Calculated properties

| formula | symmetry | case | theory | remark | result |
|---|---|---|---|---|---|
| LaYPd2 | Fm-3m | - | MS-B86bl | - | density of states within about 0.2 eV of the Fermi energy 0.644 states/eV per atom; average Fermi velocity 5.988 10⁵ m/s |
| trigonal Ga$_{2}$Ag$_{2}$S$_{3}$Te | P3m1 | - | r2SCAN+D3(BJ) | without LO-TO splitting | highest-frequency Γ mode without LO–TO splitting 260 cm-1 |
| rhombohedral Y$_{3}$LaCa$_{3}$O$_{9}$ | R3 | - | MVS | - | CBM effective mass 0.58 mₑ |
| TaNb3Mo4 | Pmm2 | - | hybrid DFT (HSE06) | - | E$_{form}$ 0.07 eV per atom |
| CsIrS2 | R-3m | - | mBJ | - | reciprocal of the direction-averaged inverse hole effective mass 0.981 mₑ |
| orthorhombic Ge$_{2}$Sn$_{5}$C | Pmm2 | - | PET-OMat-S (machine-learned potential) | without LO-TO splitting | highest-frequency Γ mode without LO–TO splitting 502 cm-1 |
| Li3Cl2At | Imm2 | +1.2% biaxial strain in the (001) plane | DFT (r2SCAN) | - | a 4.274 Å; b-axis length 12.80 Å; length of lattice vector c 5.482 Å; D$_{calc}$ 3.341 g cm⁻³; ⟨d$_{NN}$⟩ 2.455 Å; shortest Li–X distance (X in the first shell) 2.368 Å |
| Sc4Ti4Si3Ge | I4mm | - | DFT (r2SCAN) | - | volume 18.2 A^3/atom |
| orthorhombic AlGaHgSc | Pmmm | - | AM05 | - | E$_{form}$ -0.44 eV per atom |
| tetragonal TiRu$_{5}$Si$_{4}$ | P4/mmm | - | DFT (r2SCAN) | - | D$_{calc}$ 8.660 g cm⁻³; ⟨d$_{NN}$⟩ 2.537 Å; a 2.948 Å; length of lattice vector c 14.69 Å; ⟨d⟩ from the Ti site to its 8 NNs 2.613 Å |
| orthorhombic Si$_{2}$ZrTiO$_{8}$ | Imm2 | - | HISS | - | calculated band gap E$_{g}$ 4.57 eV |
| NaIn3P2Te2 | P-4m2 | - | hybrid DFT (HSE06) | without LO-TO splitting | highest-frequency Γ mode without LO–TO splitting 314 cm-1 |
| tetragonal Al$_{3}$InP$_{2}$As$_{2}$ | P$\bar{4}$m2 | -1% [110] uniaxial strain | PET-OMAD-S (machine-learned potential) | - | Tr(κ$_{L}$)/3 at 300 K 14.36 W m-1 K-1; κ$_{ph}$(300 K) perpendicular to the c axis 17.31 W m-1 K-1; κ$_{L}$ along the c axis at 300 K 8.452 W m-1 K-1; directionally averaged lattice thermal conductivity at 300 K without isotope scattering 14.37 W m-1 K-1 |
| monoclinic Pt$_{2}$Ti$_{2}$S$_{6}$TeSe | Cm | - | MS1 | - | reciprocal of the direction-averaged inverse hole effective mass 0.704 mₑ |
| tetragonal ULi$_{3}$O$_{4}$ | I4/mmm | under uniaxial strain of +3% in the [100] direction, other dimensions fixed | DFT-PBEsol | - | highest spin magnetic moment among all atomic sites 0.781 Bohr magnetons; E$_{strain}$ 6.194 meV/atom; stress along the uniaxial loading direction (positive for tension) 6.075 GPa |
| Hf2Nb2CN3 | P-3m1 | - | hybrid DFT (HSE06) | without LO-TO splitting | highest-frequency Γ mode without LO–TO splitting 732 cm-1 |